Computed values

Crystal	Space group	Case	Theory	Net magnetic moment [μB/atom]
Ni2Cu	C2/c	(110) surface, 10.7 Å film	DFT-r2SCAN	0.42